Calculated properties

DFT (LDA) gives BaSr3Sn2O8 (space group Cm, no. 8) (remark: doubtful: it includes the strain energy of another functional's geometry) an enthalpy of mixing ΔH_mix from the Cmce end members Sr2SnO4 and Ba2SnO4 of 11.81 meV/atom.